According to r2SCAN+rVV10, rutile TiO2 with 1 La for Ti and 1 V for Ti in 16 formula units (lowest arrangement found, stress-free, space group P1, the ideal rutile cell's axes a ≤ b) (remark: this method missed its lab check; the rutile cell is partly reconstructed; the rutile cell can't hold a distortion that may lower it; the cell is polar, so this may be a frozen ferroelectric's response; undoped rutile TiO2 comes out much too soft) has a soft-mode wavenumber along a of 72 cm-1, a soft-mode wavenumber along b of 148 cm-1, a frequency of the soft mode polarized along c of 88 cm-1, a soft-mode share of the a-axis lattice permittivity of 0.16, a proportion of the ionic dielectric response along b arising from the soft phonon of 0.39 and a fraction of the c-axis ionic permittivity due to the soft mode of 0.22.

According to r2SCAN+rVV10, (La, Al) co-substituted perovskite BaTiO3 (4 La on Ba sites and 4 Al on Ti sites per 8 formula units) (one SQS supercell, zero stress, Cc symmetry, a_pc ≤ b_pc ≤ c_pc) (remark: this method missed its lab check) has a soft-mode wavenumber along a of 165 cm-1, a soft-mode wavenumber along b of 165 cm-1, a frequency of the soft mode polarized along c of 68 cm-1, a soft-mode share of the a-axis lattice permittivity of 0.16, a proportion of the ionic dielectric response along b arising from the soft phonon of 0.16 and a fraction of the c-axis ionic permittivity due to the soft mode of 0.29.

According to r2SCAN+rVV10, the perovskite modification of KTaO3 ((110) film at -2% biaxial strain, space group Cmmm, pseudocubic axes a ≤ b) (remark: this method missed its lab check; functionals disagree on whether it's polar; r2SCAN+rVV10 missed a lab check of how strain shifts anatase's soft mode; the soft mode is very sensitive to the pseudopotentials) has a soft-mode wavenumber along a of 51 cm-1, a soft-mode wavenumber along b of 51 cm-1, a frequency of the soft mode polarized along c of 173 cm-1, a soft-mode share of the a-axis lattice permittivity of 0.72, a proportion of the ionic dielectric response along b arising from the soft phonon of 0.72 and a fraction of the c-axis ionic permittivity due to the soft mode of 0.47.

At the r2SCAN+rVV10 level, perovskite-phase SrZrO3 with 1 nitrogen and 1 fluorine co-substituted for oxygen in every 8 formula units (zero-stress geometry in P1, lowest-energy atomic arrangement found, axes chosen so that a_pc ≤ b_pc ≤ c_pc) (remark: this method missed its lab check; the cell is polar, so this may be a frozen ferroelectric's response) shows a soft-mode wavenumber along a of 218 cm-1, a soft-mode wavenumber along b of 215 cm-1, a frequency of the soft mode polarized along c of 147 cm-1, a soft-mode share of the a-axis lattice permittivity of 0.18, a proportion of the ionic dielectric response along b arising from the soft phonon of 0.18 and a fraction of the c-axis ionic permittivity due to the soft mode of 0.13.

According to PBEsol, anatase TiO2 with 1 Y for Ti and 1 Sb for Ti in 16 formula units (lowest arrangement found, stress-free, space group C2, the ideal anatase cell's axes a ≤ b) (remark: the same calculation in r2SCAN+rVV10 missed its lab check; the cell is polar, so this may be a frozen ferroelectric's response) has a soft-mode wavenumber along a of 235 cm-1, a soft-mode wavenumber along b of 235 cm-1, a frequency of the soft mode polarized along c of 289 cm-1, a soft-mode share of the a-axis lattice permittivity of 0.17, a proportion of the ionic dielectric response along b arising from the soft phonon of 0.17 and a fraction of the c-axis ionic permittivity due to the soft mode of 0.13.

At the LDA level, Ruddlesden-Popper-type Ba4Hf3O10 ((001) thin film, biaxial strain ε = +2%, Cmce symmetry, ideal Ruddlesden–Popper axes, a ≤ b) (remark: the same calculation in r2SCAN+rVV10 missed its lab check; functionals give different space groups; r2SCAN+rVV10 missed a lab check of how strain shifts anatase's soft mode) shows a soft-mode wavenumber along a of 79 cm-1, a soft-mode wavenumber along b of 79 cm-1, a frequency of the soft mode polarized along c of 113 cm-1, a soft-mode share of the a-axis lattice permittivity of 0.44, a proportion of the ionic dielectric response along b arising from the soft phonon of 0.44 and a fraction of the c-axis ionic permittivity due to the soft mode of 0.19.

According to PBEsol, a (110) superlattice of perovskite SrTiO3 and CaTiO3 (2 and 2 cation planes in turn, stress-free, space group P-1, pseudocubic axes a ≤ b) (remark: the same calculation in r2SCAN+rVV10 missed its lab check; omits the quantum motion that keeps real SrTiO3 non-polar) has a soft-mode wavenumber along a of 33 cm-1, a soft-mode wavenumber along b of 33 cm-1, a frequency of the soft mode polarized along c of 93 cm-1, a soft-mode share of the a-axis lattice permittivity of 0.20, a proportion of the ionic dielectric response along b arising from the soft phonon of 0.96 and a fraction of the c-axis ionic permittivity due to the soft mode of 0.10.

According to r2SCAN+rVV10, a SrTiO3/SrZrO3 superlattice (perovskite structure, (110) orientation) (2/2 period, free-standing, monoclinic Pc, a_pc ≤ b_pc) (remark: this method missed its lab check; the cell is polar, so this may be a frozen ferroelectric's response; omits the quantum motion that keeps real SrTiO3 non-polar) has a soft-mode wavenumber along a of 178 cm-1, a soft-mode wavenumber along b of 178 cm-1, a frequency of the soft mode polarized along c of 147 cm-1, a soft-mode share of the a-axis lattice permittivity of 0.16, a proportion of the ionic dielectric response along b arising from the soft phonon of 0.16 and a fraction of the c-axis ionic permittivity due to the soft mode of 0.14.